First-principles data

Cs2LiAlCl6 in P-3m1; r²SCAN+rVV10 shifted to the HSE06 gap; onset of direct absorption at 1 per μm: 6.57 eV; calculated onset above band gap: 0.34 eV; onset of direct absorption at 10 per μm: 7.29 eV; direct absorption at 589 nm: 0.00 per μm; efficiency of an ideal solar cell 0.5 μm thick by direct absorption: 0.0 %
hexagonal Fe3Li2SbO8 in No. 186; r²SCAN+U shifted to the HSE06 gap; onset of direct absorption at 1 per μm: 3.14 eV; calculated onset above band gap: 0.14 eV; onset of direct absorption at 10 per μm: 3.89 eV; direct absorption at 589 nm: 0.00 per μm; efficiency of an ideal solar cell 0.5 μm thick by direct absorption: 2.5 %
rhombohedral Cr2GaInO6 in No. 146; r²SCAN+U shifted to the HSE06 gap; onset of direct absorption at 1 per μm: 4.37 eV; calculated onset above band gap: 0.31 eV; onset of direct absorption at 10 per μm: 4.68 eV; direct absorption at 589 nm: 0.00 per μm; efficiency of an ideal solar cell 0.5 μm thick by direct absorption: 0.0 %
rhombohedral LuInB2O6 in No. 148; r²SCAN shifted to the HSE06 gap; onset of direct absorption at 1 per μm: 6.17 eV; calculated onset above band gap: 0.47 eV; onset of direct absorption at 10 per μm: 7.18 eV; direct absorption at 589 nm: 0.00 per μm; efficiency of an ideal solar cell 0.5 μm thick by direct absorption: 0.0 %
monoclinic Sc3NpB4O12 in No. 5; r²SCAN shifted to the HSE06 gap; onset of direct absorption at 1 per μm: 4.02 eV; calculated onset above band gap: 0.08 eV; onset of direct absorption at 10 per μm: 5.71 eV; direct absorption at 589 nm: 0.00 per μm; efficiency of an ideal solar cell 0.5 μm thick by direct absorption: 0.0 %
Na2Mn2S3 in C2/c; r²SCAN shifted to the HSE06 gap; onset of direct absorption at 1 per μm: 3.59 eV; calculated onset above band gap: 0.12 eV; onset of direct absorption at 10 per μm: 3.88 eV; direct absorption at 589 nm: 0.00 per μm; efficiency of an ideal solar cell 0.5 μm thick by direct absorption: 0.9 %
monoclinic GdRb3F6 in No. 5; r²SCAN shifted to the HSE06 gap; onset of direct absorption at 1 per μm: 8.31 eV; calculated onset above band gap: 0.42 eV; onset of direct absorption at 10 per μm: 9.25 eV; direct absorption at 589 nm: 0.00 per μm; efficiency of an ideal solar cell 0.5 μm thick by direct absorption: 0.0 %
orthorhombic CH6ClNO in No. 57; r²SCAN+rVV10 shifted to the HSE06 gap; onset of direct absorption at 1 per μm: 6.98 eV; calculated onset above band gap: 0.07 eV; onset of direct absorption at 10 per μm: 7.56 eV; direct absorption at 589 nm: 0.00 per μm; efficiency of an ideal solar cell 0.5 μm thick by direct absorption: 0.0 %
monoclinic manganese(II) tungstate (MnWO4) in No. 15; r²SCAN+U+rVV10 shifted to the HSE06 gap; onset of direct absorption at 1 per μm: 3.68 eV; calculated onset above band gap: 0.35 eV; onset of direct absorption at 10 per μm: 4.01 eV; direct absorption at 589 nm: 0.00 per μm; efficiency of an ideal solar cell 0.5 μm thick by direct absorption: 0.8 %
tetragonal GaAcSr2O5 in No. 140; r²SCAN shifted to the HSE06 gap; onset of direct absorption at 1 per μm: 5.07 eV; calculated onset above band gap: 0.14 eV; onset of direct absorption at 10 per μm: 6.37 eV; direct absorption at 589 nm: 0.00 per μm; efficiency of an ideal solar cell 0.5 μm thick by direct absorption: 0.0 %
hexagonal CeCsSeS in No. 187; r²SCAN+rVV10 shifted to the HSE06 gap; onset of direct absorption at 1 per μm: 3.02 eV; calculated onset above band gap: 0.05 eV; onset of direct absorption at 10 per μm: 5.17 eV; direct absorption at 589 nm: 0.00 per μm; efficiency of an ideal solar cell 0.5 μm thick by direct absorption: 3.7 %
trigonal InCaRbBr6 in No. 163; r²SCAN+rVV10 shifted to the HSE06 gap; onset of direct absorption at 1 per μm: 4.24 eV; calculated onset above band gap: 0.12 eV; onset of direct absorption at 10 per μm: 4.45 eV; direct absorption at 589 nm: 0.00 per μm; efficiency of an ideal solar cell 0.5 μm thick by direct absorption: 0.0 %
triclinic C18H24K2O8S2 in No. 2; r²SCAN+rVV10 shifted to the HSE06 gap; onset of direct absorption at 1 per μm: 5.16 eV; calculated onset above band gap: 0.03 eV; onset of direct absorption at 10 per μm: 5.16 eV; direct absorption at 589 nm: 0.00 per μm; efficiency of an ideal solar cell 0.5 μm thick by direct absorption: 0.0 %
triclinic C14H10BrN3O3 in No. 1; r²SCAN+rVV10 shifted to the HSE06 gap; onset of direct absorption at 1 per μm: 3.20 eV; calculated onset above band gap: 0.16 eV; onset of direct absorption at 10 per μm: 3.20 eV; direct absorption at 589 nm: 0.00 per μm; efficiency of an ideal solar cell 0.5 μm thick by direct absorption: 2.5 %
C15H19CoO in P-1; r²SCAN+rVV10 shifted to the HSE06 gap; onset of direct absorption at 1 per μm: 3.88 eV; calculated onset above band gap: 0.02 eV; onset of direct absorption at 10 per μm: 3.90 eV; direct absorption at 589 nm: 0.00 per μm; efficiency of an ideal solar cell 0.5 μm thick by direct absorption: 0.1 %
monoclinic CoCl2·2H2O in No. 12; r²SCAN+U+rVV10 shifted to the HSE06 gap; onset of direct absorption at 1 per μm: 4.94 eV; calculated onset above band gap: 0.36 eV; onset of direct absorption at 10 per μm: 6.14 eV; direct absorption at 589 nm: 0.00 per μm; efficiency of an ideal solar cell 0.5 μm thick by direct absorption: 0.0 %
monoclinic C14H10O6S in No. 11; r²SCAN+rVV10 shifted to the HSE06 gap; onset of direct absorption at 1 per μm: 4.04 eV; calculated onset above band gap: 0.17 eV; onset of direct absorption at 10 per μm: 4.18 eV; direct absorption at 589 nm: 0.00 per μm; efficiency of an ideal solar cell 0.5 μm thick by direct absorption: 0.0 %
tetragonal VNiMg30O32 in No. 123; r²SCAN+U shifted to the HSE06 gap; onset of direct absorption at 1 per μm: 5.55 eV; calculated onset above band gap: 2.62 eV; onset of direct absorption at 10 per μm: 6.53 eV; direct absorption at 589 nm: 0.00 per μm; efficiency of an ideal solar cell 0.5 μm thick by direct absorption: 0.0 %
tetragonal CrBa2O3Cl in No. 129; r²SCAN+U shifted to the HSE06 gap; onset of direct absorption at 1 per μm: 3.38 eV; calculated onset above band gap: 0.03 eV; onset of direct absorption at 10 per μm: 3.91 eV; direct absorption at 589 nm: 0.00 per μm; efficiency of an ideal solar cell 0.5 μm thick by direct absorption: 1.8 %
Y2(SO4)3 in C2/c; r²SCAN shifted to the HSE06 gap; onset of direct absorption at 1 per μm: 7.42 eV; calculated onset above band gap: 0.04 eV; onset of direct absorption at 10 per μm: 7.74 eV; direct absorption at 589 nm: 0.00 per μm; efficiency of an ideal solar cell 0.5 μm thick by direct absorption: 0.0 %
trigonal PtNaCsBr6 in No. 149; r²SCAN+rVV10 shifted to the HSE06 gap; onset of direct absorption at 1 per μm: 3.00 eV; calculated onset above band gap: 0.07 eV; onset of direct absorption at 10 per μm: 3.15 eV; direct absorption at 589 nm: 0.00 per μm; efficiency of an ideal solar cell 0.5 μm thick by direct absorption: 4.7 %
Gd3(BO3)2F3 in C2/c; r²SCAN shifted to the HSE06 gap; onset of direct absorption at 1 per μm: 7.47 eV; calculated onset above band gap: 0.11 eV; onset of direct absorption at 10 per μm: 8.21 eV; direct absorption at 589 nm: 0.00 per μm; efficiency of an ideal solar cell 0.5 μm thick by direct absorption: 0.0 %
LiCrGeO4 in Imma; r²SCAN+U shifted to the HSE06 gap; onset of direct absorption at 1 per μm: 5.27 eV; calculated onset above band gap: 0.78 eV; onset of direct absorption at 10 per μm: 6.16 eV; direct absorption at 589 nm: 0.00 per μm; efficiency of an ideal solar cell 0.5 μm thick by direct absorption: 0.0 %
monoclinic TiCeBa2O6 in No. 12; r²SCAN shifted to the HSE06 gap; onset of direct absorption at 1 per μm: 4.32 eV; calculated onset above band gap: 0.30 eV; onset of direct absorption at 10 per μm: 4.35 eV; direct absorption at 589 nm: 0.00 per μm; efficiency of an ideal solar cell 0.5 μm thick by direct absorption: 0.0 %